Simulation summary

Ag$_{3}$AuCu$_{2}$Ga$_{4}$ (Amm2, orthorhombic) by PET-OMat-S (machine-learned potential) (remark: doubtful: the cell and its end members may not have kept one structure) => ΔH$_{mix}$ relative to Ag$_{2}$CuGa$_{2}$ (I4mm) and Au$_{2}$CuGa$_{2}$ (I4mm) -5.671 meV atom⁻¹